Calculated properties

Q: What does HSE06 (partly with r2SCAN force constants) + T-matrix give for V on Al's site in alpha-Al2O3 (R-3c) (charge -1, 3 unpaired electrons) (remark: not checked against measurements; the defect's scattering is probably a little low; a charged defect's resonance can depend on the cell's size; leaves out scattering by the defect's spin or reorientation)?
A: The ν_res, lowest resonant scattering frequency of phonons, sharp or broad, from phase shifts is 11 THz.

Task: estimate the r2SCAN ΔSCF on r2SCAN+rVV10 geometries result for a surface Hf atom (bonded to 7 O, and to F of the adsorbate; 2.4 Å below the adsorbate-free surface's top heavy atom) beside reacted F2 (split into 2 × F (on Hf)) on hydroxylated monoclinic HfO2(-111), with 2.3 terminal OH, 2.3 bridging OH and 2.3 H2O per nm² (coverage 0.76 per nm²) (remark: its lab check passed, but had no case like this; its calibration, in a metal, may not carry over; other products may be lower; less sure for a transition metal in a compound).
Answer: BE(Hf 4f7/2) relative to E_vac of the surface prior to adsorption (single-line experimental calibration) 21.15 eV

Q: What does DD-RSH-CAM give for a substitutional strontium impurity at the yttrium site (Sr_{Y}) in trigonal YOF (remark: this charge state isn't settled)?
A: The nearest-neighbor Sr-O distance (charge state +3) is 2.38 Å, the Sr dopant offset from the lattice site at q = +3 is 0.16 Å, the nearest-neighbor Sr-O distance (charge state +2) is 2.37 Å, the Sr dopant offset from the lattice site at q = +2 is 0.15 Å, the nearest-neighbor Sr-O distance (charge state +1) is 2.38 Å and the Sr dopant offset from the lattice site at q = +1 is 0.09 Å.

Q: What does r2SCAN on HSE06 geometries give for the carbon-silicon pair (C_{B}–Si_{B}) in zincblende BN (charge +1, spin 1/2, about Cs symmetry, nucleus: B with 4 N at 1.55 to 1.60 Å, 2.57 Å from the atom with the most spin, mean of 2 alike) (remark: this charge is never the stable one; in a test radical the isotropic part was over 25% off the all-electron value)?
A: The a_iso(¹¹B) is 5.99 MHz and the ¹¹B anisotropic hyperfine constant b (A∥ = a + 2b) is 1.25 MHz.

Task: estimate the HSE06 on r2SCAN geometries result for a Ga atom (bonded to 4 O; 3.16 Å from the defect) at an O vacancy (charge 0; the missing O was bonded to 2 In, 1 Ga and 1 Zn; nearest metals In at 1.7 Å, In at 1.9 Å, Zn at 2.6 Å, Ga at 3.2 Å and Ga at 3.3 Å) in amorphous In-Ga-Zn-O (In:Ga:Zn = 5:1:3) (remark: such values missed their lab check; a learned potential made the glass).
Answer: ⁷¹Ga quadrupole coupling constant (C_Q) 15.6 MHz

Q: What does r2SCAN give for a beryllium interstitial defect (Be_{i}) in B2 Hf1 (P6/mmm) (remark: not checked against measurements; may not be converged with the cell's size; it pushes an atom of B off its site)?
A: The heat of solution of Be from bulk beryllium is 6.44 eV.

Q: What does r2SCAN give for a near-interface oxygen vacancy in the a-HfO2/a-SiO2 stack with 2 La substituted for 2 Hf next to the vacancy (at a depth of 2.7 Å in amorphous HfO2 from interface 1) (remark: one site in one model; the glass itself may hold the carrier; includes a wider rearrangement of the stack; the same calculation in HSE06 missed its lab check)?
A: The (0/-1) charge transition level above the a-HfO2 VBM is 4.09 eV.

Q: What does r2SCAN on r2SCAN+rVV10 geometries give for a C atom (bonded to 3 H and C; one of 6 alike) of intact adsorbed 2,2,6,6-tetramethyl-3,5-heptanedione (enol) on bare Cu(111) (coverage 0.67 per nm²)?
A: The ground-state QTAIM charge of C is -0.07 e, the Bader charge of C with the core hole (hole charge included) is -1.11 e, the Bader electrons gained by the adsorbate upon core-hole creation (overestimates the charge transfer) is 0.34 and the max–min spread in initial-state C 1s chemical shifts among like atoms is 0.42 eV.

Task: estimate the HSE06 on r2SCAN+rVV10 geometries result for monolayer AlGaS2Se in the α-In2Se3 structure (bottom to top: S-Al-Se-Ga-S) (fixed-lattice homogeneous switching, polar form whose fourfold metal lies below) (remark: not checked against measurements; not at this method's own saddle).
Answer: polar-to-reversed switching barrier 6.64 meV per 5-atom cell

Task: estimate the HSE06 result for a substitutional tin impurity at the zirconium site (Sn_{Zr}) in monoclinic ZrO2 (total magnetic moment 1 μB for q = -1 and 0 μB for q = -2) (remark: one charge is never the lowest (negative U)).
Answer: trap level E_t − E_v (−1/−2) 4.11 eV and trap depth E_c − E_t (−1/−2) 1.18 eV

Task: estimate the ωB97X-D3(BJ) result for the gas-phase abstraction reaction of Br atoms with SiH2Cl2 to give SiHCl2 and HBr.
Answer: molar reaction entropy Δ_rS at T = 298 K and p = 1 bar 33.3 J/(mol K) and ΣZPE(products) − ΣZPE(reactants) -8.9 kJ mol⁻¹

Task: estimate the DD-RSH-CAM result for a substitutional iridium impurity at the tantalum site (Ir_{Ta}) in anosovite-type Ta3N5 (Wyckoff position 8f, coordinated by 6 N at 2.09 Å on average).
Answer: nearest-neighbor Ir-N distance (charge state -2) 2.07 Å and Ir dopant offset from the lattice site at q = -2 0.10 Å

Q: What does HSE06 give for the hafnium-zirconium pair (Hf_{Si}–Zr_{Si}) in alpha-quartz SiO2 (P3_221) (charge +1, spin 1/2, about C1 symmetry, nucleus: O with 1 Si at 1.62 Å and 1 Zr at 1.90 Å, 2.52 Å from the atom with the most spin)?
A: The smallest-magnitude principal value of the ¹⁷O hyperfine tensor is 0.98 MHz, the ¹⁷O A-tensor eigenvalue of intermediate magnitude is 1.39 MHz, the principal component of A(¹⁷O) with the largest absolute value is -21.5 MHz and the core-polarization contribution to the ¹⁷O isotropic hyperfine coupling constant is 6.05 MHz.

Q: What does r2SCAN give for (Be, Ti)-codoped w-GaN with Be on 8.33% and Ti on 8.33% of cation sites (cell relaxed to zero stress, single Ga40Be4Ti4N48 SQS, all units switched together via the layered hexagonal phase) (remark: the same calculation in r2SCAN+rVV10 missed its lab check; real films switch at far lower fields)?
A: The E_c,int from the path's maximum slope, forward direction is 30.1 MV/cm and the intrinsic coercive field from the maximum slope of the switching path, backward is 29.3 MV/cm.

Q: What does HSE06 ΔSCF on r2SCAN+rVV10 geometries give for an O atom (in a molecule with no bond to the surface; bonded to S; accepting an H bond from O; one of 2 alike) of intact adsorbed MeSO3H on Si(100)-(2×1):H,OH with one of each on every dimer and all OH along the same edge of the row (0.85 nm⁻² coverage) (remark: not checked against measurements; the surface is metastable, as it has a lower form; at best metastable, as a reacted form is lower)?
A: The core-level shift (CLS) of O 1s with respect to O bound to S in the free methanesulfonic acid molecule is -1.24 eV.

Task: estimate the r2SCAN result for N on O's site in hexagonal La2O3 (P-3m1) (net spin 1 μB at charge +2 and 0 μB at charge +1) (remark: one charge is never the lowest (negative U)).
Answer: ΔQ (+2/+1) 3.53 amu^½ Å and largest atom displacement on changing charge state, +2/+1 0.31 Å

Q: What does rev-vdW-DF2 give for O on Te's site beside O on Te's site across the layer in free-standing monolayer 2H-MoTe2?
A: The q at E_F = E_VBM + E_g/2 is 0.00 e.

Q: What does LAK on r2SCAN+rVV10 geometries give for 2H-WSe2:V (P63/mmc, [V] = 6.7×10²⁰ cm⁻³, 4.17% of W sites) (layered bulk, neutral dopants in a periodic supercell, undoped r2SCAN+rVV10 lattice parameters, without SOC) (remark: the same calculation in HSE06 missed its lab check)?
A: The calculated doped-minus-undoped band gap difference using the host-like band edges is -0.058 eV.

Task: estimate the r2SCAN molecular dynamics result for one impact of a neutral 25 eV Kr atom on Cl-terminated Si0.5Ge0.5(100)-(2×1) (one Cl per dimer atom) (incident at 0° to the surface normal, trajectory 0.53 Å from Cl (height 2.0 Å above the top) and 1.22 Å from a top-level Ge, 0 K slab) (remark: not checked against measurements; one trajectory, not a mean).
Answer: E_kin(reflected Kr) 0.99 eV, E_out/E_in for reflected Kr 4.0 %, angle between the outgoing direction of the reflected Kr and the surface normal 7 ° and angular deflection of the scattered krypton from its initial direction 173 °

Q: What does PBEsol on r2SCAN geometries give for vacancy-mediated migration of iridium in C1 Ta1 (Fm-3m) (Ta sublattice, paired with V_Ta, rich limits at the elemental references or the onset of spontaneous vacancy formation, other compounds not considered) (remark: the same calculation in r2SCAN missed its lab check; diffusion in real samples may be far faster)?
A: The E_a for diffusion, equilibrium c_v, Ta-rich is 7.76 eV and the E_a for diffusion, equilibrium c_v, C-rich is 7.33 eV.

Q: What does r2SCAN ΔSCF give for the nearest metal to an H on metal at an O vacancy holding one H (charge -1; with two electrons trapped on metals) in amorphous InGaZnO4 (remark: not checked against measurements; a learned potential made the glass; some sites may ionize in a larger cell; some sites include a lasting rearrangement of the glass; most sites are probably less stable than at charge +1)?
A: The Zn 2p ΔBE spread (1σ over the 24 selected sites that are Zn) is 0.24 eV.

Q: What does LAK on r2SCAN geometries give for an In atom (with a share of the trapped electrons; neighbours O at 2.06, 2.09 and 2.15 Å; nearest metal In at 2.92 Å; 1.46 Å from the defect) at an O vacancy (charge 0; the missing O was bonded to 3 In and 1 Ga; nearest metals In at 1.5 Å, Ga at 1.8 Å, In at 2.3 Å, In at 2.4 Å and Zn at 3.0 Å) in amorphous In-Ga-Zn oxide (In:Ga:Zn = 3:1:2) (remark: such values missed their lab check, which had only other elements; a learned potential made the glass; it may ionize in a larger cell)?
A: The ¹¹⁵In C_Q is 200 MHz and the η (EFG) is 0.46.

Q: What does CCSD(T)//ωB97X-D3(BJ) give for the gas-phase formation of WO2(C2H5)2 and Zn(C2H5)Cl from WO2(C2H5)Cl and Zn(C2H5)2 via ligand exchange (remark: not checked against measurements)?
A: The Δ_rH(298 K) is -23.4 kJ mol⁻¹.

Task: estimate the ωB97X-D3(BJ) result for the reactant complex of the gas-phase abstraction Cu(Me-amd) + NH2 → Cu(CH3NC(CH3)NCH2) + NH3 (doublet; Me-amd: N,N'-dimethylacetamidinate).
Answer: entropy relative to the separated reactants at 298 K and 1 bar -148.5 J/(mol K), additional inter-reactant Cu–N bond distance 1.79 Å, order of the additional copper-nitrogen bond between the two reacting species from Mayer analysis 1.09, Σq_Hirshfeld (atoms of reactant 1) 0.24 e and sum of atomic spin populations over the first reactant 0.68

Q: What does r2SCAN give for Ir1 O2 (P4_2/mnm) (rutile-type lattice, shear plane (010), shear direction [001], with relaxation of all other stresses) (remark: not checked against measurements; another distortion may set in much earlier; run without spin, though a magnetic state lies lower at the highest stress; the crystal gives way abruptly)?
A: The engineering shear strain at peak shear stress is 42 %.

Task: estimate the r2SCAN ΔSCF result for an O atom (neighbours Ga at 1.84 Å (which has 4 O), Ga at 1.84 Å (5 O), Zn at 2.05 Å (4 O)) in a-GaZnO (Ga:Zn = 2:1) (sample 5, generated by quenching, no defect introduced) (remark: not checked against measurements; a learned potential made the glass).
Answer: ΔBE(O 1s) relative to the O mean in the defect-free film 0.04 eV

Q: What does TASK give for an H interstitial near where pseudomorphic Al0.5Ga0.5N meets the (0001) face of GaN (2.4 Å into the Al0.5Ga0.5N from interface 1, the Ga face, (0001), of GaN against Al0.5Ga0.5N, bonded to 1 N at charge +1, bonded to 1 Al + 2 Ga at charge -1) (remark: one site in one model; the same calculation in HSE06 missed its lab check)?
A: The E_t − E_v (+1/-1), GaN is 2.29 eV.

Task: estimate the ωB97M-V//ωB97X-D3(BJ) result for gaseous NbCl5(SMe2) (name: pentachloro(dimethyl sulfide)niobium) (remark: not checked against measurements; DFT may falsely share the charge between the ion's pieces).
Answer: ionization energy (adiabatic, cation in loosely held pieces) 8.83 eV

Task: estimate the binary-encounter-Bethe (BEB) theory on G0W0 levels//ωB97X-D3(BJ) result for gaseous MoCp(allyl)(CO) (name: (allyl)(carbonyl)(cyclopentadienyl)molybdenum) (remark: not checked against measurements; a ground state's spin is unsure).
Answer: total electron-impact ionization cross section at 50 eV 29.4 Å², total electron-impact ionization cross section at 70 eV 30.7 Å², total electron-impact ionization cross section at 100 eV 29.6 Å², total electron-impact ionization cross section at 200 eV 23.3 Å², total electron-impact ionization cross section at 500 eV 13.7 Å² and total electron-impact ionization cross section at 1000 eV 8.27 Å²

Task: estimate the HSE06-D3(BJ)//r2SCAN+rVV10 result for the etch step *W + *OH + HCl(g) → *W-Cl + H2O(g) (HCl turning OH into H2O; once the site has reacted with 1 HCl) on clean m-WO3(001) (surface area of 1.08 nm² per cell) (remark: not checked against measurements; a better way to the gas may need less).
Answer: E_des(product) 2.11 eV

Task: estimate the rev-vdW-DF2//r2SCAN+rVV10 result for the ligand transfer F* + Al(CH3)3 → CH3* + AlF(CH3)2, which hands CH3 to a top In atom (originally bonded to 3 O and 3 F; already with 2 CH3 in place of as many F; already 2.7 Å from its original site) on fluorinated bixbyite In2O3(111), with 3.4 F per nm² (1.78 nm² cell) (remark: r2SCAN+rVV10 missed its lab check on barriers; a higher saddle may lie on the way; other bonds change too; the reagent may bind far more strongly at the surface's O).
Answer: effective activation energy E_a,eff (largest uphill climb from any state to a later one, desorption included) 2.33 eV

Q: What does PBE0-D3(BJ) on r2SCAN+rVV10 geometries give for the reaction Si-O + CH3OH → Si-OCH3 + H-O of one molecule with one Si-O bond in organosilicate glass (SiCOH) with one methyl group to each Si (modelled as Si22C22O33H66) (at one 1.63 Å bond picked as typical, with the attacked Si bonded to 3 O and 1 C, and the leaving O to 2 Si at an angle of 130° to the bond) (remark: the same calculation in r2SCAN+rVV10 missed its lab check on reaction energies; the glass is a bond-switching model)?
A: The energy of reaction from the separated gas molecule and glass, negative when energetically favored is 0.16 eV.